Simulation summary

## V2Mo3Cr4(10-10) slab [P-3m1], 14.5 Å slab
GGA-PBEsol results
surface energy γ: 3.46 J/m2

## cubic BaNbO3, substitutional La on the Nb site (La_Nb), substituted fraction x = 1/7
PET-OMat-S (machine-learned potential) results
energy of substitution: -1.15 eV

## SrNiGe3(100) slab [I4mm], 4.3 Å slab
r2SCAN+rVV10 results
near-Fermi-level density of states (DOS, window half-width ≈ 0.2 eV): 0.627 states/eV per atom

## HfSn3SSe7 [P3m1]
HSE06+D3(BJ) results
theoretical largest energy gap near the Fermi level: 1.192 eV
theoretical E_LUMO − E_HOMO: 1.192 eV

## Cs2Hg3Se4 [C2/m], neutral Se on the Hg site (Se_Hg) (next to 2 Se), 36-atom simulation cell, with respect to the elemental phases
PBEsol+D3(BJ) results
remark: doubtful: it includes the strain energy of another functional's geometry
E_form: 1.10 eV

## HfSnGe2O8 [Imm2], neutral Hf on the Ge site (Hf_Ge) (site 1 of 2), 36-atom simulation cell, with respect to the elemental phases
GGA-PBEsol results
E_form: -5.40 eV

## cubic KTO, substitutional S on the O site (S_O), substituted fraction x = 1/24
GW (G₀W₀@r2SCAN) results
theoretical largest energy gap near the Fermi level: 3.077 eV
theoretical E_LUMO − E_HOMO: 3.077 eV
measured: KTaO3 (Pm-3m): band gap 3.6 eV (n-type)

## Au3CuIn, (100) film, about 8 Å thick (on the ordered crystal's own axes), with Sn for the outermost In
GGA-PBEsol results
near-Fermi-level density of states (DOS, window half-width ≈ 0.2 eV): 0.415 states/eV per atom